First-principles data

| crystal | symmetry | case | theory | remark | result | measured |
|---|---|---|---|---|---|---|
| Ta2O3Cl3 | Amm2 | - | HSEsol | - | average volume per atom 24.1 Å³/atom | - |
| CaLaAlSi2 | Pnma | - | PBEsol | - | magnetic moment 0.00 μB/atom | - |
| SbTeI | No. 62 | carriers: electrons | HSE06 | - | minimum direct CB1–CB2 splitting near the CBM (HSE06, up to 5 eV) 0.00 eV; limited electron density-of-states effective mass (HSE06) 0.70 m₀ | - |
| NbTi5Sb2 | No. 115 | - | r2SCAN+rVV10 | - | highest magnetic moment on any atom 0.64 Bohr magnetons; spontaneous magnetization 0.36 T; magnitude of the spin polarisation of the Fermi-level density of states 10 %; min(E_non-FM) − EFM 18 meV per magnetic atom | - |
| MgBa3Te2S3 | No. 176 | - | HSEsol | - | magnetic moment 0.00 μB/atom | - |
| AuCuAg2O4 | No. 2 | temperature: 300 | Boltzmann equation in PET-MAD, on a structure that the potential relaxed and DFT didn't | - | off-diagonal fraction κOD/κL at 300 K (phonon Boltzmann transport, MLFF) 1.86 %; proportion of heat-carrying phonon scattering due to 4-phonon interactions at 300 K (Peierls-Boltzmann equation, machine-learning force field) 15.2 %; mean free path above which phonons carry half of the heat at 300 K (Boltzmann transport, machine-learned potential) 16.2 nm; a-axis lattice thermal conductivity at 300 K (BTE, machine-learned potential) 7.68 W/m-K; BTE-calculated LTC along the b axis at 300 K using a machine-learning force field (MLFF) 6.09 W/m-K; lattice contribution to the c-axis thermal conductivity at 300 K from Boltzmann transport theory with a machine learning potential (MLP) 7.94 W/m-K | - |
| Sn7GeO16 | Immm | - | r2SCAN | - | bulk modulus B 210 GPa | - |
| MoGeAs | No. 8 | - | r2SCAN | - | bulk modulus B 148 GPa | - |
| Sc3LuLi4C2O4 | No. 160 | - | r2SCAN | - | bulk modulus B 134 GPa | - |
| Sc6O5N | No. 123 | - | r2SCAN | - | bulk modulus B 195 GPa | - |
| Bi2Ti4O11 | C2/c | - | HSE06 | - | highest principal lattice thermal conductivity at 300 K from the Peierls–Boltzmann equation with the HSE06 hybrid functional 3.24 W/m-K | - |
| KSbSeS | No. 9 | - | at 0 K, r2SCAN+rVV10 | - | largest linear electro-optic coefficient at constant strain 25.24 pm/V; max. n³r^S 486.6 pm/V; constant-strain n³r normalised by the permittivity along the field for the most favourable direction 41.25 pm/V | - |
| BP | R3m | (10-11) surface | r2SCAN+rVV10 | may be polar | E_surf 2.22 J/m2 | - |
| K5Sr2O2 | I-42m | - | r2SCAN | - | inverse absorption coefficient α⁻¹ at 30.4 nm from time-dependent density functional theory 57.9 nm; inverse absorption coefficient α⁻¹ at 58.4 nm from time-dependent density functional theory 30.6 nm; R(30.4 nm) from TDDFT 0.29 %; R(58.4 nm) from TDDFT 0.80 % | - |
| CdSb-type ZnAs | - | - | r2SCAN+rVV10 | - | shear modulus 45 GPa; Young's modulus (Y) 113 GPa | - |
| WC-type VN | - | spin-orbit: if heavy | phonons alone in r2SCAN, at 300 K | - | phonon contribution to the electrical resistivity at 300 K 20.02 micro-ohm cm; r2SCAN electron mean free path at 300 K, including any spin-orbit correction 38.4 nm | VN (cubic (A1), Fm-3m): resistivity = 86 μΩ cm |
| (0 1 7) CoFe5B2 surface | No. 59 | - | r2SCAN | - | E_surf 2.58 J/m2 | - |
| Ni3ZnO4 | No. 221 | temperature: 300, grain: 20 | Boltzmann equation in r2SCAN+U | without scattering by spins | κl,avg (300 K, phonon BTE, r2SCAN+U) 28.42 W/m-K; r2SCAN+U BTE phonon thermal conductivity κph in the direction of poorest heat conduction at 300 K 28.42 W/m-K; ratio of maximum to minimum directional lattice thermal conductivity at 300 K from the Boltzmann transport equation with r2SCAN+U 1.00; average lattice thermal conductivity at 300 K for a grain size of 20 nm (r2SCAN+U) 6.8 W/m-K | - |
| CaCs2H4 | No. 139 | - | HSE06 | - | magnetic moment 0.00 μB/atom | - |
| WNiN2 | No. 194 | - | r2SCAN | - | shear modulus 161 GPa; Young's modulus (Y) 408 GPa | - |
| Sc8Co7Rh | Pm-3m | (211) surface | r2SCAN | - | E_surf 2.13 J/m2 | - |
| YTiWO5N | Pna21 | - | HSEsol | - | formation energy per atom -2.73 eV/atom | - |
| Tl3VO5 | P4/nmm | - | r2SCAN+U | - | formation energy per atom -1.41 eV/atom | - |
| In2AgLiTe4 | No. 7 | - | r2SCAN | - | shear modulus 13 GPa; Young's modulus (Y) 33 GPa | - |